DFT results

Task: estimate the DFT (PBEsol) result for a 2-atom Mo cluster on Si(100)-(2×1), with one OH and one H on each dimer, and every OH on the same side of the row (lowest form found, including any reaction with the surface) (remark: the same calculation in r2SCAN+rVV10 missed its lab check; an atom lies within the surface; it reacts with the surface, and a lower structure may well be missing).
Answer: formation energy per atom with respect to bulk metal 2.56 eV and cohesive energy per atom of the adsorbed cluster, including its bonding to the surface, vs. free atoms (positive = bound) 4.56 eV

Q: What does DFT (PBEsol) give for Rh_n (n = 6) on an α-cristobalite SiO₂(101) slab carrying 4.9 surface Si-CH₃ units per nm² (putative global minimum, unreacted with the surface) (remark: the same calculation in r2SCAN+rVV10 missed its lab check; rests on an intact structure that is metastable against reacting with the surface)?
A: The formation energy per atom with respect to bulk metal is 2.78 eV, the cohesive energy per atom of the adsorbed cluster, including its bonding to the surface, vs. free atoms (positive = bound) is 3.89 eV, the energy cost of dividing into two surface-bound clusters with 4 and 2 atoms is 3.26 eV and the energy cost of dividing into two surface-bound clusters with 3 and 3 atoms is 4.92 eV.

Task: estimate the rev-vdW-DF2 result for a 5-atom Rh cluster on the β-Si₃N₄(101̄0) surface terminated by 4.5 NH₂ and 4.5 NH per nm² (putative global minimum, unreacted with the surface) (remark: the same calculation in r2SCAN+rVV10 missed its lab check; may include a change of the surface itself; an atom lies within the surface).
Answer: formation energy per atom with respect to bulk metal 2.25 eV, cohesive energy per atom of the adsorbed cluster, including its bonding to the surface, vs. free atoms (positive = bound) 3.86 eV and energy cost of dividing into two surface-bound clusters with 3 and 2 atoms 3.62 eV

Q: What does DFT (PBEsol) give for Ag_2 on clean Ge(100)-p(2×2) with buckled dimers (putative global minimum, unreacted with the surface) (remark: the same calculation in r2SCAN+rVV10 missed its lab check)?
A: The formation energy per atom with respect to bulk metal is 0.61 eV and the cohesive energy per atom of the adsorbed cluster, including its bonding to the surface, vs. free atoms (positive = bound) is 2.48 eV.

Q: What does rev-vdW-DF2 give for a 6-atom Ag cluster on a free monolayer of MoS2, with one top S in 16 missing (lowest form found, unreacted with the surface) (remark: the same calculation in r2SCAN+rVV10 missed its lab check)?
A: The formation energy per atom with respect to bulk metal is 0.91 eV and the cohesive energy per atom of the adsorbed cluster, including its bonding to the surface, vs. free atoms (positive = bound) is 1.86 eV.

Task: estimate the RPBE result for a 3-atom Mo cluster on bare Ti-terminated TiN(111) (putative global minimum, unreacted with the surface) (remark: the same calculation in r2SCAN+rVV10 missed its lab check; the slab's magnetism may be an artefact).
Answer: formation energy per atom with respect to bulk metal 0.97 eV and cohesive energy per atom of the adsorbed cluster, including its bonding to the surface, vs. free atoms (positive = bound) 4.68 eV

Q: What does rev-vdW-DF2 give for a 3-atom Mo cluster on bare monoclinic HfO2(-111) (lowest form found, unreacted with the surface) (remark: the same calculation in r2SCAN+rVV10 missed its lab check; a much lower form may have been missed; the flat form isn't level)?
A: The formation energy per atom with respect to bulk metal is 2.82 eV and the cohesive energy per atom of the adsorbed cluster, including its bonding to the surface, vs. free atoms (positive = bound) is 3.94 eV.

Q: What does r2SCAN+rVV10 give for 2-atom Pd nucleus on a Cu(111) substrate (putative global minimum, unreacted with the surface) (remark: this method missed its lab check; this method wrongly makes the bulk metal magnetic)?
A: The formation energy per atom with respect to bulk metal is 0.71 eV.

Q: What does r2SCAN+rVV10 give for a 2-atom Co cluster on Ru(0001), with a full layer of H in fcc hollows (lowest-energy configuration found, surface reaction allowed) (remark: this method missed its lab check; it reacts with the surface, and a lower structure may well be missing; the reference is hcp Co, though this method puts fcc lower)?
A: The formation energy per atom with respect to bulk metal is 1.08 eV.

Q: What does RPBE give for 5-atom Pd nucleus on a Mo(110) substrate (putative global minimum, unreacted with the surface) (remark: the same calculation in r2SCAN+rVV10 missed its lab check; this method wrongly makes the bulk metal magnetic)?
A: The formation energy per atom with respect to bulk metal is -0.74 eV.

Task: estimate the DFT (PBEsol) result for a 2-atom Rh cluster on bare RuO2(110) (lowest form found, unreacted with the surface) (remark: the same calculation in r2SCAN+rVV10 missed its lab check; the slab's magnetism may be an artefact).
Answer: formation energy per atom with respect to bulk metal 2.11 eV and cohesive energy per atom of the adsorbed cluster, including its bonding to the surface, vs. free atoms (positive = bound) 4.56 eV